Computed values

According to r2SCAN meta-GGA, InAlSe₂ (P-1) (remark: doubtful: it includes the strain energy of another functional's geometry) has a formation energy of -0.8 eV per atom.
According to optB88-vdW, TaNb (R-3m) has a formation energy of 0.1 eV per atom.
At the r2SCAN+SOC level, TlCuHfS3 (Cmcm) (remark: doubtful: it includes the strain energy of another functional's geometry) shows a formation energy of -1.2 eV per atom.
According to DFT (PBEsol), Y₂FeAl₅Ga (I4mm) has a formation energy of -0.5 eV per atom.